Computed values

crystal, system, method, remark, result
"FE BaTiO3 (tetragonal, P4mm, (001) orientation) between the Co-terminated faces of two CoAl(001) electrodes shorted together", "17 cation planes thick, ending in TiO2, CsCl-type CoAl strained to fit the film, abrupt single-domain model", HSE06 band edges on the r2SCAN+rVV10 line-up, "this method missed its lab check; carriers spilled into the film in r2SCAN+rVV10, so barriers and fields reflect a pinned band edge, not the interface", electron barrier height for polarization directed away from the interface 0.93 eV; φBn at the interface where P points from the film into the electrode 0.34 eV; hole Schottky barrier height with polarization pointing away from the interface 2.39 eV; Φp (P pointing toward the interface) 2.98 eV
*CF2CCHC(CF2)OH → *CF2CCHC(CF2)O + *H on theta-CuAl2(001) (Al-terminated), -, harmonic transition-state theory on RPBE//rev-vdW-DF2, -, "200 °C forward rate constant, log10(k/s⁻¹) 5.2; 300 °C forward rate constant, log10(k/s⁻¹) 6.6; 400 °C forward rate constant, log10(k/s⁻¹) 7.6; base-10 logarithm of the per-site reverse rate constant in s⁻¹ at 300 °C and unit coverages -1.2; log10 of the probability of reaction per surface impingement from the gas at 300 °C 0.0"
CsCl-type RhZn, -, PBEsol + Boltzmann transport with electron-phonon scattering, the same calculation in r2SCAN missed its lab check, "intrinsic (phonon-limited) resistivity ρ at 295 K 5.04 uOhm cm; carrier mean free path of the electrons at 295 K, as the ρλ product over the electron-phonon resistivity 14.3 nm"
Ga2O3 in the amorphous state, "12 O atoms (those within 4 Å of the defect) at an O vacancy (charge +2; the missing O was bonded to 3 Ga; nearest metals Ga at 1.9 Å, Ga at 2.0 Å, Ga at 2.1 Å, Ga at 2.7 Å and Ga at 2.9 Å)", r2SCAN, "not checked against measurements; a learned potential made the glass; without the cell's charged background, about 0.2 eV higher per unit of positive charge", mean initial-state chemical shift in O 1s binding energy with respect to the same sites in the defect-free host 0.12 eV